crystal & functional & remark & transition-state energy relative to the separately adsorbed reactants [eV] \\
\hline
reaction Mo((CH3)3CN)2Cl2* + H* → Mo((CH3)3CN)2Cl* + HCl* on Mo(110) & r2SCAN+rVV10//rev-vdW-DF2 & the same calculation in rev-vdW-DF2 missed its lab check; probably too high; only an estimate, as no saddle converged; the top lies below the separated reactants or products & 2.40 \\
reaction NH3* + I* → NH2* + HI* on the Ru(0001) surface & r2SCAN+rVV10//rev-vdW-DF2 & the same calculation in rev-vdW-DF2 missed its lab check; only an estimate, as no saddle converged; the top lies below the separated reactants or products & 2.30 \\